First-principles data

| Formula | Symmetry | System | Theory | Remark | Result |
|---|---|---|---|---|---|
| Hf2InN | P63/mmc | - | DFT-PBEsol | - | near-Fermi-level density of states (DOS, window half-width ≈ 0.4 eV) 0.343 states/eV per atom |
| Y3Pd2Zn | P4/mmm | Co-for-Pd substitution (Co_Pd), substitution level 1/8 | DFT-PBEsol | - | near-Fermi-level density of states (DOS, window half-width ≈ 0.4 eV) 0.707 states/eV per atom |
| 211 MAX phase Ta2AlC | - | - | optB88-vdW | - | near-Fermi-level density of states (DOS, window half-width ≈ 0.4 eV) 0.318 states/eV per atom |
| Hf3Ru4Fe | P4/mmm | - | DFT-PBEsol | - | near-Fermi-level density of states (DOS, window half-width ≈ 0.4 eV) 0.461 states/eV per atom; DOS spin polarization near E_F 4.38 %; largest atomic spin magnetic moment 3.168 Bohr magnetons |
| Fe4PdNi7 | P-1 | neutral Ni monovacancy (V_Ni) (site 1 of 4), simulation box of 24 atoms | DFT-HSE06 | - | near-Fermi-level density of states (DOS, window half-width ≈ 0.4 eV) 0.328 states/eV per atom; DOS spin polarization near E_F -34.88 %; net μ_spin per cell 36.41 Bohr magnetons; largest atomic spin magnetic moment 3.407 Bohr magnetons |
| Sr2Ni2SnSi3 | Cm | - | DFT (LDA) | - | near-Fermi-level density of states (DOS, window half-width ≈ 0.4 eV) 0.462 states/eV per atom |
| Ir3RhSi4 | Pm | - | r2SCAN+SOC | - | near-Fermi-level density of states (DOS, window half-width ≈ 0.4 eV) 0.351 states/eV per atom |
| NbNi2Al | P6_3/mmc | - | BLYP | - | near-Fermi-level density of states (DOS, window half-width ≈ 0.4 eV) 0.595 states/eV per atom |
| LiPd2 | Fd-3m | neutral Li monovacancy (V_Li), simulation box of 24 atoms | DFT-r2SCAN | - | near-Fermi-level density of states (DOS, window half-width ≈ 0.4 eV) 0.493 states/eV per atom |
| Cu2In | Fd-3m | Mg-for-In substitution (Mg_In), substitution level 1/8 | DFT-r2SCAN | doubtful | near-Fermi-level density of states (DOS, window half-width ≈ 0.4 eV) 0.321 states/eV per atom |
| Mn2ZnC | R-3m | P-for-C substitution (P_C), substitution level 1/7 | DFT-PBEsol | - | near-Fermi-level density of states (DOS, window half-width ≈ 0.4 eV) 0.639 states/eV per atom; DOS spin polarization near E_F -6.89 %; largest atomic spin magnetic moment 1.923 Bohr magnetons |
| Y6As2PS3 | P-1 | - | r2SCAN+D3(BJ)-ATM | - | near-Fermi-level density of states (DOS, window half-width ≈ 0.4 eV) 0.296 states/eV per atom |
| Ta4CoP | I422 | As substituting for P, 1 in 4 | r2SCAN-L | - | near-Fermi-level density of states (DOS, window half-width ≈ 0.4 eV) 0.631 states/eV per atom |
| HfTi2TaN4 | P3m1 | Nb-for-Ta substitution (Nb_Ta) (site 2 of 2), 25% Nb substitution | DFT-HSE06 | - | near-Fermi-level density of states (DOS, window half-width ≈ 0.4 eV) 0.282 states/eV per atom |
| MnFe6Pt2Ni | P4mm | Co-for-Fe substitution (Co_Fe) (next to 8 Fe and 4 Ni), 8.33% Co substitution | DFT-r2SCAN | - | near-Fermi-level density of states (DOS, window half-width ≈ 0.4 eV) 0.751 states/eV per atom; DOS spin polarization near E_F -18.35 %; net μ_spin per cell 40.56 Bohr magnetons; largest atomic spin magnetic moment 3.164 Bohr magnetons |
| Mg6LaSc | P4/mmm | neutral Mg monovacancy (V_Mg) (next to 2 La, 10 Mg and 2 Sc), simulation box of 32 atoms | r2SCAN+D3(BJ) | - | near-Fermi-level density of states (DOS, window half-width ≈ 0.4 eV) 0.567 states/eV per atom |
| Pd6CuGa | P4/mmm | neutral Cu-on-Pd antisite (site 1 of 2), 32-atom cell | r2SCAN+SOC | - | near-Fermi-level density of states (DOS, window half-width ≈ 0.4 eV) 0.815 states/eV per atom |
| HfFe6Ga6 | Immm | neutral Hf-on-Fe antisite (Hf_Fe) (site 2 of 2), simulation box of 26 atoms | DFT-HSE06 | - | near-Fermi-level density of states (DOS, window half-width ≈ 0.4 eV) 0.307 states/eV per atom; DOS spin polarization near E_F -12.08 %; net μ_spin per cell 25.97 Bohr magnetons; largest atomic spin magnetic moment 2.943 Bohr magnetons |
| SrAuP | I-4m2 | neutral P-on-Au antisite (P_Au), simulation box of 30 atoms | vdW-DF2 | - | near-Fermi-level density of states (DOS, window half-width ≈ 0.4 eV) 0.249 states/eV per atom |
| La5Pb3Sb | P6_3/mcm | neutral Sb monovacancy (V_Sb), simulation box of 36 atoms | DFT-r2SCAN | - | near-Fermi-level density of states (DOS, window half-width ≈ 0.4 eV) 0.754 states/eV per atom |
| Ti4NiCu | P4/mmm | Zn substituting for Ni, 1 in 4 | DFT-PBEsol | - | near-Fermi-level density of states (DOS, window half-width ≈ 0.4 eV) 0.787 states/eV per atom |
| Ir5In3 | Cmmm | Zn-for-In substitution (Zn_In) (next to 2 In and 10 Ir), 16.7% Zn substitution | HISS | - | near-Fermi-level density of states (DOS, window half-width ≈ 0.4 eV) 0.436 states/eV per atom |
| PtPd2In | P4/mmm | - | AM05 | - | near-Fermi-level density of states (DOS, window half-width ≈ 0.4 eV) 0.777 states/eV per atom |
| RbCoF3 | P4/mmm | Fe-for-Co substitution (Fe_Co), substitution level 1/6 | DFT-PBEsol | - | near-Fermi-level density of states (DOS, window half-width ≈ 0.4 eV) 0.691 states/eV per atom; DOS spin polarization near E_F 0.16 %; net μ_spin per cell 1.385 Bohr magnetons; largest atomic spin magnetic moment 3.712 Bohr magnetons |
| Na3AuIn2 | Fd-3m | neutral Au monovacancy (V_Au), simulation box of 24 atoms | DFT-HSE06 | - | near-Fermi-level density of states (DOS, window half-width ≈ 0.4 eV) 0.286 states/eV per atom |
| Ta2MoSi2 | P4/mbm | Ge-for-Si substitution (Ge_Si), substitution level 1/12 | DFT (LDA) | - | near-Fermi-level density of states (DOS, window half-width ≈ 0.4 eV) 0.596 states/eV per atom |
| TaWCo9Cu | R3m | - | DFT-r2SCAN | - | near-Fermi-level density of states (DOS, window half-width ≈ 0.4 eV) 0.741 states/eV per atom; DOS spin polarization near E_F -61.08 %; largest atomic spin magnetic moment 1.631 Bohr magnetons |
| Sc6MnBi2 | P-62m | Si-for-Bi substitution (Si_Bi), 16.7% Si substitution | DFT-PBEsol | - | near-Fermi-level density of states (DOS, window half-width ≈ 0.4 eV) 0.813 states/eV per atom |
| V2ReMoS8 | Pmm2 | - | mBEEF | - | near-Fermi-level density of states (DOS, window half-width ≈ 0.4 eV) 0.285 states/eV per atom |
| Sc3Te4 | Pbam | Br-for-Te substitution (Br_Te) (4-fold site), substitution level 1/16 | DFT-HSE06 | - | near-Fermi-level density of states (DOS, window half-width ≈ 0.4 eV) 0.302 states/eV per atom |
| HfZr3Al2C2 | P3m1 | - | optB88-vdW | - | near-Fermi-level density of states (DOS, window half-width ≈ 0.4 eV) 0.383 states/eV per atom |
| Hf3Ge2 | P4/mbm | Au substituting for Hf (6-fold site), 1 in 18 | DFT (LDA) | - | near-Fermi-level density of states (DOS, window half-width ≈ 0.4 eV) 0.620 states/eV per atom |